First-principles data

HfF4 (amorphous), reaction Hf(OCH3)* + 3 F* → Hf vacancy + HfF3(OCH3)(g) at a top Hf atom (originally bonded to 6 F), 1.39 nm² supercell by rev-vdW-DF2//r²SCAN+rVV10 (remark: not checked against measurements; one site of one small amorphous model) => energy to desorb the etch product 2.56 eV